DFT (LDA) predicts that the (100) surface of CaIrSn3 [I4mm] (9.5 Å film) has a near-Fermi-level density of states (DOS, window half-width ≈ 0.2 eV) of 0.513 states/eV per atom.

mBEEF gives Hf₂Pt₂ZnCd [P-1, No. 2] (remark: doubtful: it includes the strain energy of another functional's geometry) an E_mix (ref. HfPtZn and HfPtCd, both Cmcm) of 7.576 meV/atom.

DFT-HSE06 predicts that a neutral P vacancy in Ga4PAs2Sb [Amm2] (32-atom cell) has a theoretical E_LUMO − E_HOMO of 0.000 eV.

PET-OMAD-S (machine-learned potential) gives Se substituting for Te in In4TeS3 [Pm] (1 in 4) a substitution energy E_sub of -0.56 eV.

HSE12 predicts that RhCu₅ [R32, No. 155] has a near-Fermi-level density of states (DOS, window half-width ≈ 0.2 eV) of 0.268 states/eV per atom.

DFT-PBEsol predicts that the (111) surface of V [Im-3m] (3.4 Å film) has a vacuum work function of 4.34 eV. As measured, V (bcc, Im-3m) has a work function of 4.11 eV (photoelectric).

HSE03 gives YPt₂Cu [I4/mmm, No. 139] a theoretical energy gap of 0.00 eV.

DFT-PBEsol predicts that Si-site B (site 2 of 2) in ZrNb₂Si₂C₅ [P3m1, No. 156] (1 out of 8) has a substitution energy E_sub of 2.54 eV.

DFT (LDA) predicts that a (110) thin film of CrIr₄ (parent-cubic {210} orientation, thickness of about 8 Å, with replacement of the outermost iridium by cobalt) has a net spin moment of 0.33 μB per atom.

DFT (LDA) gives Ba₅Se₃STe [Cm, No. 8] a theoretical energy gap of 2.10 eV.

DFT-r2SCAN gives Hf₅TiSn₂Ge [Amm2, No. 38] a near-Fermi-level density of states (DOS, window half-width ≈ 0.4 eV) of 0.453 states/eV per atom.

DFT-r2SCAN predicts that the (110) surface of CaY2Ru [P4/mmm] (7.2 Å film) has a vacuum work function of 3.18 eV.